First-principles data

r2SCAN+rVV10 predicts that a single Al adatom on Cu(100) under 1.5% of biaxial compression (remark: this method missed its lab check on metal adatoms) has an adatom binding energy relative to the free atom (negative = bound) of -3.749 eV.
r2SCAN+rVV10 predicts that one NH3 molecule in a-TiSi2O6 (at one cell's bottleneck, in a ring of 1 Ti, 5 Si and 6 O atoms, centred 1.66 Å from the nearest atom of the undisturbed glass, closest contact H to O 1.76 Å) (remark: a learned potential made the glass; one of the path's saddles is unconfirmed, so the barrier may be too low; a lower path may be missing) has a length of the diffusive jump over the energy barrier of 4.5 angstrom, a maximum net displacement of a glass atom in the jump over the barrier of 0.6 angstrom, a saddle-point energy of that single hop relative to its higher-energy endpoint (lower-precision settings) of 0.95 eV and a migration energy E_m for that individual jump from its deeper side, computed with coarser settings of 1.43 eV.
rev-vdW-DF2 gives CH3CHI on PF3-precovered Ru(0001) (2.9 PF3/nm²) (surface cell area 1.02 nm²) (remark: an adsorbed state may be short-lived) a Bader net charge Q_ads of 0.22 e, a change in surface work function after adsorption of -0.63 eV and a highest harmonic vibrational frequency of the adsorbate of 3104 1/cm.
RPBE//rev-vdW-DF2 predicts that HCOO adsorbed on the MeCp-precovered Rh(111) surface (1.9 MeCp/nm²) (surface cell area 1.57 nm²) (remark: the same calculation in rev-vdW-DF2 missed its lab check on clean surfaces; the clean surface's cell may differ in width) has an E_ads − E_ads(clean surface), positive if weaker of 0.04 eV.
DFT-HSE06 gives Si on La's site next to Zr on La's site in hexagonal La2O3 in P-3m1 (charge +1, spin 1/2, about Cs symmetry, nucleus: O with 5 La at 2.45 to 2.89 Å, 3.31 Å from the atom with the most spin, mean of 2 alike) (remark: this charge is never the stable one) an atomic p spin population ρ_p (PAW sphere) of 0.006 electrons.
DFT-r2SCAN gives N on O's site near the interface of amorphous HfO2 on amorphous InGaZn4O7 (1.7 Å into the amorphous HfO2 from interface 2, at a site bonded to 3 Hf) (remark: one site in one model; one charge is only metastable; includes a wider rearrangement of the stack; not converged with the cell's size; the same calculation in HSE06 missed its lab check) a thermodynamic charge-state transition energy (+5/+4) measured from the valence band top of amorphous InGaZn4O7 of 1.47 eV, a thermodynamic charge-state transition energy (+5/-1) measured from the valence band top of amorphous InGaZn4O7 of 1.33 eV and a thermodynamic charge-state transition energy (+4/+3) measured from the valence band top of amorphous InGaZn4O7 of 2.14 eV.
r2SCAN on HSE06 geometries gives Ca on Hf's site next to N on O's site in monoclinic HfO2 in P21/c (charge +2, spin 1/2, on the O site with 3 Hf at a mean 2.08 Å, about C1 symmetry, nucleus: O with 3 Hf at 2.05 to 2.12 Å, 2.59 Å from the atom with the most spin) (remark: in a test radical the isotropic part was over 25% off the all-electron value) a ¹⁷O A_iso of -5.55 MHz and a ¹⁷O anisotropic HFCC A_aniso (A∥ = A_iso + 2A_aniso) of -4.23 MHz.
DFT-HSE06 gives the V_Zn–Sn_Zn complex in zinc(II) oxide (lowest formation energy configuration for each q) (remark: not checked against measurements) a defect relaxation volume in charge state +1 at E_F = E_VBM of 10.7 Å3, a trace of the relaxation volume tensor for q = +1, E_F at the CBM of 13.2 Å3, a strain derivative of the defect formation energy, dE_f/dε, for biaxial tension in the (001) plane, q = +1, E_F at the VBM of -211 meV/%, a dE_f/dε for uniaxial stress ∥ [100] (ε > 0 in tension, q = +1, E_F = E_VBM, min. over orientations) of -61 meV/% and a maximum strain derivative of the defect formation energy over orientations, uniaxial tension along [100], charge state +1, Fermi level at the VBM of -58 meV/%.
DD-RSH-CAM + a hydrogenic model with r2SCAN's band mass gives a Sc_Mo center in 2H-molybdenum(IV) sulfide (remark: less sure for a partly filled d or f shell; this method missed its lab check) a trap level E_t − E_v (0/1−) of 0.09 eV and a trap depth E_c − E_t (0/1−) of 1.29 eV.
DFT-HSE06 predicts that W on Hf's site in HfZrO4 in Pc (polar orthorhombic phase, Hf and Zr in alternate (001) planes, charge -2, spin 1, about C1 symmetry, nucleus: O with 1 Hf at 2.03 Å, 2 Zr at 2.08 to 2.81 Å and 1 W at 2.10 Å, 2.1 Å from the atom with the most spin) (remark: this charge is never the stable one) has an atomic p spin population ρ_p (PAW sphere) of 0.014 electrons.
LAK on r2SCAN geometries predicts that a Zn atom (bonded to 4 O; to 3 O without the defect; 2.59 Å from the defect) at interstitial H (charge +1; as a hydroxyl; nearest metals Ga at 2.4 Å, Ga at 2.4 Å, Zn at 2.5 Å, Zn at 2.6 Å and Zn at 2.9 Å) in Ga-Zn-O in the amorphous phase (Ga:Zn at. ratio 1:1) (remark: such values missed their lab check; a learned potential made the glass) has a ⁶⁷Zn quadrupolar coupling constant C_Q of 24.1 MHz.
r2SCAN on HSE06 geometries gives the Se_Si–Au_Si complex in silicon (charge +1, spin 1, about C3v symmetry, nucleus: Si with 4 Si at 2.33 to 2.36 Å, 3.74 Å from the atom with the most spin, mean of 3 alike) (remark: the ground state is unsure; the isotropic part lacks core polarization) an isotropic ²⁹Si hyperfine parameter A_iso of 2.26 MHz and a ²⁹Si anisotropic hyperfine parameter b (with A∥ = a + 2b) of -0.47 MHz.
rev-vdW-DF2 predicts that the band of the antisymmetric C-H stretch of CH2 bonded to two C (one mode per cell) at the reacting site after the step Ru(chd)(CO)3 → Ru(chd)(CO)2* + CO (chd = 1,3-cyclohexadiene) on hydroxylated α-Al2O3(0001), with 15.3 bridging OH per nm² (1.4 nm² cell) (remark: not checked against measurements; the product may have lower forms) has an IR intensity per cell with the field normal to the surface of 0.3 km/mol.
DFT-r2SCAN gives an O atom (neighbours Zn at 1.90 Å (which has 4 O), Zn at 1.98 Å (4 O), Zn at 2.22 Å (4 O), In at 2.32 Å (6 O)) in In-Zn-O in the amorphous phase (In:Zn at. ratio 1:2) (defect-free, melt-quenched sample 7) (remark: not checked against measurements; a learned potential made the glass) an initial-state ΔBE(O 1s) vs. the O mean in the defect-free film of 0.42 eV.
r2SCAN on HSE06 geometries gives the P_N–Li_Ga complex in gallium(III) nitride (charge -1, spin 1/2, about C3v symmetry, nucleus: Ga with 4 N at 1.89 to 1.97 Å, 3.62 Å from the atom with the most spin, mean of 6 alike) (remark: the isotropic part lacks core polarization; in a test radical the isotropic part was over 25% off the all-electron value) an A_iso(⁶⁹Ga) of -16.4 MHz and a ⁶⁹Ga anisotropic hyperfine parameter b (A∥ = a + 2b) of 0.32 MHz.
DFT-PBEsol predicts that polar Pca2₁ ZrO2 containing Ca on 6.25% of cation sites together with compensating O-site vacancies on 3.12% of O sites ((111) thin film, in-plane biaxial strain 0%, one Zr30Ca2O62 quasirandom supercell, homogeneous ferroelectric switching along the Pbcm path in which O²⁻ penetrates the cation planes) (remark: the same calculation in r2SCAN+rVV10 missed its lab check; the polar phase is strongly distorted; real films switch at far lower fields) has an intrinsic coercive field from the maximum slope of the switching path, forward of 14.8 MV/cm and a backward-switching intrinsic E_c, from the steepest gradient of the energy–polarization path of 18.7 MV/cm.
RPBE//r2SCAN+rVV10 gives the etch reaction LaCl3(s) + 3 HI(g) → LaI3(g) + 3 HCl(g) of bulk LaCl3 in P63/m (remark: only r2SCAN+rVV10 has a lab check's verdict) an overall reaction energy, normalized per atom removed of 1.65 eV.
DFT-PBEsol predicts that the band of the C-H stretch of CH3 bonded to N (the lower in wavenumber of 2 such; one mode per cell) at the reacting site after the step SiMe3(NMe2) → SiMe3* + NMe2* on bare monoclinic ZrO2 (-111) slab (cell area 1.3 nm²) (remark: not checked against measurements; the product may have lower forms; rough, from few k-points) has an IR intensity per cell summed over both in-plane directions of 51 km/mol.
harmonic transition-state theory on optB88-vdW//rev-vdW-DF2 predicts that the surface step SiH4* + Br* ⟶ SiH3* + HBr* on Mo5Si3(110) terminated by Si (remark: the same calculation in rev-vdW-DF2 missed its lab check on barriers) has a log10 of the forward rate constant in s⁻¹ at 200 °C, per site at unit coverages of -5.2, a log10 of the forward rate constant in s⁻¹ at 300 °C, per site at unit coverages of -1.9, a log10 of the forward rate constant in s⁻¹ at 400 °C, per site at unit coverages of 0.4 and a log10 of the reverse rate constant in s⁻¹ at 300 °C, per site at unit coverages of 7.6.
transition-state theory on HSE06-D3(BJ)//r2SCAN+rVV10 with a ωB97M-V cluster correction predicts that the reaction H(g) + F* → HF(g) (abstraction by a radical) at a surface Ge atom on F-covered Ge(111) (1.25 nm² cell) (remark: r2SCAN+rVV10 missed its lab check on barriers) has a log10(rate/s⁻¹) per free site from the gas at 1 Torr, 300 °C of 1.4, a log10(rate/s⁻¹) per free site from the gas at 1 Torr, 400 °C of 2.1 and a log10(rate/s⁻¹) per free site from the gas at 1 Torr, 500 °C of 2.6.
RPBE predicts that an individual Y atom on the (110) surface of Ta (remark: the same calculation in r2SCAN+rVV10 missed its lab check on metal adatoms) has an adatom binding energy relative to the free atom (negative = bound) of -4.362 eV.
DFT-r2SCAN predicts that a Ga atom (bonded to 4 O at 1.85 to 1.89 Å) in amorphous Ga-Zn oxide (Ga:Zn = 2:1) (defect-free, quenched sample 6) (remark: such values missed their lab check; a learned potential made the glass) has a ⁷¹Ga quadrupolar coupling constant C_Q of 12.7 MHz and an asymmetry η_Q of the quadrupole coupling tensor of 0.51.
PBEsol on r2SCAN+rVV10 geometries gives an unsupported ultrathin film of rutile-phase TiO2 (P42/mnm) consisting of 6 cation planes parallel to (110) (2×1 lateral cell (38 Å²), no adsorbates, 2 substitutional Y at Ti sites and 1 V_O, dopants in the subsurface cation layer) (remark: not checked against measurements) a solution energy (taking up bixbyite Y2O3 and giving off rutile TiO2) of 0.454 eV per Y and a doping-induced shift of the dopant-side vacuum level relative to the far-side vacuum level of 0.28 eV.
RPBE on r2SCAN geometries predicts that Ir diffusion by exchange with a vacancy in molybdenum disilicide in I4/mmm, No. 139 (Mo-site species + V_Mo pair, chemical-potential range cut off by elemental precipitation or spontaneous vacancies, stability against other compounds not imposed) (remark: the same calculation in r2SCAN missed its lab check; may not be converged with the cell's size; an upper bound; diffusion in real samples may be far faster) has an activation energy of diffusion with equilibrium vacancies, Mo-rich of 8.99 eV and an activation energy of diffusion with equilibrium vacancies, Si-rich of 7.61 eV.
DFT-r2SCAN predicts that Cd-substituted AlP (F-43m, 3.12% Cd occupancy on the Al site, 7.6×10²⁰ cm⁻³) (neutral dopants on a regular lattice, r2SCAN cell of the dopant-free crystal, SOC off) (remark: not checked against measurements) has an E_V − E_F (undoped host with the same number of holes in jellium) of 0.129 eV.
DD-r2SCAN + one-dimensional multiphonon theory with HSE06 coupling gives the V_O–V_O complex in α-quartz silicon dioxide (spin-polarized, total moment 1 μB at charge state +1 and 0 μB at charge state 0, not the lowest-energy structure but a metastable one at charge state 0) (remark: one charge is never the lowest (negative U); other routes probably dominate; depends on where the coupling is taken; such values missed their lab check badly, and real capture can be far faster) a direct NMP electron capture cross section, 300 K, charge state +1 of 5.7e-23 cm².
optB88-vdW//rev-vdW-DF2 predicts that AlH(CH3)2(ad) → Al(CH3)2(ad) + H(ad) on Al/Co-terminated CoAl(110) precovered with CH2CHCH2 at 3.3 × 10¹⁴ cm⁻² (surface cell area 0.91 nm²) (remark: this method puts whole depositions too far uphill) has a reaction energy with each species adsorbed separately of -0.24 eV.
r2SCAN+rVV10//rev-vdW-DF2 gives the cleavage reaction N2H4(a) → 2 NH2(a) on the N(CH3)2-covered Mo(321) facet (3.6 N(CH3)2 per square nanometre) (surface cell area 1.11 nm²) (remark: the same calculation in rev-vdW-DF2 missed its lab check on clean surfaces' barriers; any barrier to entering the layer is left out) an apparent activation energy relative to the gas-phase reactant of -0.82 eV.
ωB97X-D3(BJ) gives the reactant complex of the gas-phase ligand exchange WO(CH3)F3 + Al(CH3)3 → WO(CH3)2F2 + Al(CH3)2F (singlet) an entropy minus the summed entropies of the isolated reactants, all at 1 bar and 298 K of -177.4 J/(mol K), an O–Al bond length (additional bond between the reactants) of 2.06 angstrom, a Mayer bond order for the additional inter-reactant O-Al bond of 0.35 and a sum of Hirshfeld charges on the atoms of the first reactant of 0.20 e.
rev-vdW-DF2 predicts that the surface reaction W(CH3)6(ads) + H(ads) → W(CH3)5(ads) + CH4(ads) on W(110) (remark: this method puts whole depositions too far uphill) has a reaction energy with each species adsorbed separately of -3.40 eV.
r2SCAN ΔSCF predicts that an O atom (of a hydroxyl; neighbours Ga at 1.95 Å (which has 5 O), Zn at 1.97 Å (4 O); H at 0.990 Å; 0.99 Å from the defect) at interstitial H (charge +1; as a hydroxyl; nearest metals Zn at 2.2 Å, Zn at 2.6 Å, Ga at 2.7 Å, Ga at 2.8 Å and In at 2.9 Å) in amorphous oxide with a metal composition of In:Ga:Zn = 1:2:1 (remark: a learned potential made the glass; without the cell's charged background, about 0.2 eV higher per unit of positive charge) has an O 1s core-level binding energy shift relative to the O average in the defect-free film of 1.10 eV.
harmonic transition-state theory on RPBE//rev-vdW-DF2 gives the elementary step RuF5* → RuF4* + F* on RuAl(100) (Al termination) with CH3CH(CH2)CH3 pre-adsorbed at 2.8 per nm² (surface cell area 1.07 nm²) (remark: any barrier to entering the layer is left out; may be too fast, as any rise to the separated fragments isn't counted) a log₁₀ of the reaction probability per gas-surface collision at 300 °C, without blocking by the layer of 0.0.